| crystal | system | functional | remark | result |
|---|---|---|---|---|
| free-standing ZrO₂ slab (parent phase: monoclinic P21/c, orientation: (-101), cation layers: 8) | adsorbate-free (1 × 2) surface unit cell | r²SCAN+rVV10 | not checked against measurements | mean cation Bader charge in cation layer 1 (counted from the surface, mean of both faces) 2.59 e; mean cation Bader charge in cation layer 2 (counted from the surface, mean of both faces) 2.66 e; mean cation Bader charge in cation layer 3 (counted from the surface, mean of both faces) 2.67 e; mean cation Bader charge in cation layer 4 (counted from the surface, mean of both faces) 2.68 e |
| a free-standing (111) film of 3 cation layers cut from polar orthorhombic (Pca21) Hf0.5Zr0.5O2 | polar axis c, Hf and Zr in alternate planes, in-plane lattice relaxed, with areas as cut, bare | r²SCAN+rVV10 | not checked against measurements | mean cation Bader charge in cation layer 1 (counted from the polarization's positive face) 2.64 e; mean cation Bader charge in cation layer 2 (counted from the polarization's positive face) 2.67 e; mean cation Bader charge in cation layer 3 (counted from the polarization's positive face) 2.64 e |
| unsupported (100) nanosheet comprising 8 cationic layers of t-HfO₂ (P42/nmc) | 3 adsorbed H₂O per face per 37 Å² surface unit cell, indices based on a 3.6 × 3.6 × 5.2 Å unit cell | r²SCAN+rVV10 | not checked against measurements; it may have no barrier to the lower form; only metastable | mean cation Bader charge in cation layer 1 (counted from the surface, mean of both faces) 2.64 e; mean cation Bader charge in cation layer 2 (counted from the surface, mean of both faces) 2.68 e; mean cation Bader charge in cation layer 3 (counted from the surface, mean of both faces) 2.67 e; mean cation Bader charge in cation layer 4 (counted from the surface, mean of both faces) 2.68 e |